Formula & Space group & Theory & Remark & Enthalpy of formation [eV per atom] \\
\hline
Na3SbSe4 & I-42m & r²SCAN & - & -0.83 \\
AsCa$_{2}$PRb$_{2}$ & P4mm, tetragonal & vdW-DF3-opt1 & - & -0.90 \\
Nb$_{2}$ScSi & P4/mmm, tetragonal & PET-OMat-S (machine-learned potential) & - & -0.27 \\
AlGe & P-1, triclinic & PET-OMat-S (machine-learned potential) & - & 0.05 \\
AgBa$_{2}$CCo & P4/mmm, tetragonal & r²SCAN & - & 0.06 \\
Mg3Cu2In & P4/mmm & GGA-PBEsol & - & -0.08 \\
Na$_{2}$P$_{2}$Th & P-3m1, trigonal & PBEsol+D4+SOC & - & -0.79 \\
ordered Ba$_{0.5}$Ca$_{0.5}$PtO$_{3}$ & Amm2, orthorhombic & LDA & doubtful: it includes the strain energy of another functional's geometry & -1.83 \\
CaGaIrLa & Amm2, orthorhombic & MS1 & - & -0.55 \\
AgAu$_{2}$Mo & P4/mmm, tetragonal & r²SCAN & - & 0.13 \\
ordered Hf$_{0.5}$Ti$_{2.5}$In & Cmmm, orthorhombic & HSE & - & -0.12 \\
Ag$_{2}$KO$_{3}$PS & Cm, monoclinic & GGA-PBEsol & - & -1.27 \\
GaAlAsSb & Pmc21 & r²SCAN & - & -0.36 \\
CN$_{3}$V$_{4}$ & P2/m, monoclinic & r²SCAN & doubtful: two programs disagree under PBEsol & -1.04 \\
SnTi$_{3}$Zn$_{2}$ & P4/mmm, tetragonal & GGA-PBEsol & - & -0.22 \\
La4Y4BiSb3 & I4mm & HSE & - & -1.02 \\